Simulation summary

[r2SCAN+rVV10 with HSE06 band edges] OsAl2 (001) [I4/mmm]/MgRh2O4 (100) [Fd-3m] stack: valence-band edge of OsAl2 above that of MgRh2O4 = 0.98 eV, conduction-band edge of OsAl2 above that of MgRh2O4 = -1.10 eV
[r2SCAN+rVV10] Cr (110)/ZrO2-terminated BaZrO3 (001) (remark: this method failed a lab check: a work of adhesion's change between two substrates): W_sep = 1.64 J m⁻², work of adhesion Wad (at most 2γ_metal) = 1.64 J m⁻², Young contact angle θY = 119 °
[DFT-r2SCAN] Re dissolved in Rh at 500 K: grain-boundary segregation free energy ΔG_seg = -0.156 eV, solute segregation energy at the strongest trapping site = -0.154 eV, solute relaxation volume = 0.686 Å³
[r2SCAN+rVV10] C (100) [Fd-3m]/CdP2 (100) [Pna2_1]: smallest cross-interface atomic separation = 1.81 Å
[r2SCAN+rVV10] Pm-3m PrHg(110) on I4/mmm MoSi2(001): W_sep = 2.75 J m⁻², smallest cross-interface atomic separation = 2.79 Å, work function difference (PrHg minus MoSi2) = -1.24 eV
[r2SCAN+rVV10] MoO3 (100) [Pnma]/HoN (100) [Fm-3m]: W_sep = 1.07 J m⁻², smallest cross-interface atomic separation = 2.35 Å, interfacial dipole shift = 3.12 eV
[HSE06 + spin-orbit coupling] In0.5Al0.25Ga0.25P/GaAs0.875P0.125 on GaAs0.875P0.125(110): conduction-band edge of GaAs0.875P0.125 above that of In0.5Al0.25Ga0.25P = -0.111 eV, valence-band edge of In0.5Al0.25Ga0.25P above that of GaAs0.875P0.125 = -0.533 eV, calculated energy gap of In0.5Al0.25Ga0.25P = 2.112 eV, calculated energy gap of GaAs0.875P0.125 = 1.467 eV
[DFT-HSE06] P_Si substitutional impurity at the NiSi(212)∥Si(001) interface, 1.69×10¹⁴/cm² (remark: a nearly equal site gives another shift; the contact is strongly strained; an idealized interface; the same calculation in r2SCAN failed its lab check): energy change on moving the impurity from the main interface site to a substitutional site in the silicon interior = 0.83 eV, energy at the substitutional site in the third Si atomic layer relative to the main interface site = 0.12 eV, total energy with the impurity replacing Si in the first atomic layer of Si minus that with it at the main interface site = 0.00 eV, relative energy (Si site in bulk-like NiSi vs. main interface site) = 0.65 eV
[r2SCAN+rVV10] MgAg (100) [Pm-3m]/TiAl3 (112) [I4/mmm]: W_sep = 2.33 J m⁻², smallest cross-interface atomic separation = 2.58 Å, work function difference (MgAg minus TiAl3) = -0.02 eV
[r2SCAN+rVV10] Pb (111)/MgWO4 (010) (remark: this method failed a lab check: a work of adhesion's change between two substrates): W_sep = 0.37 J m⁻², work of adhesion Wad (at most 2γ_metal) = 0.37 J m⁻², Young contact angle θY = 101 °
[r2SCAN+rVV10 with HSE06 band edges] V2C (110) [Pbcn]/ZrS3 (001) [P2_1/m] interface (remark: this method failed a lab check: a barrier's change between two metals on one substrate): n-type SBH = 0.05 eV, p-type SBH = 1.91 eV
[r2SCAN+rVV10 with HSE06 band edges] NbN (10-10) [P-6m2]/SiC2N4 (100) [Pn-3m] interface (remark: this method failed a lab check: a barrier's change between two metals on one substrate): n-type SBH = 3.80 eV, p-type SBH = 1.76 eV
[r2SCAN with HSE06 band edges] Y5Sn3 on InAs (001) (remark: this method failed its lab check): n-type SBH = -0.49 eV, p-type SBH = 0.74 eV
[DFT-HSE06] bismuth replacing silicon at the interface between NiSi(001) and Si(001), 1.12×10¹⁴/cm² (remark: a lone dopant may differ; an idealized interface; the same calculation in r2SCAN failed its lab check): ΦBn = 0.78 eV, p-type Schottky barrier height = 0.37 eV
[r2SCAN+rVV10] YB4 (100) [P4/mbm]/LaS (100) [Fm-3m]: W_sep = 1.86 J m⁻², smallest cross-interface atomic separation = 2.57 Å, work function difference (YB4 minus LaS) = 1.70 eV
[r2SCAN+rVV10] LaPb3 (100) [Pm-3m]/MgTa2O6 (101) [P4_2/mnm]: smallest cross-interface atomic separation = 2.30 Å, interfacial dipole shift = -0.56 eV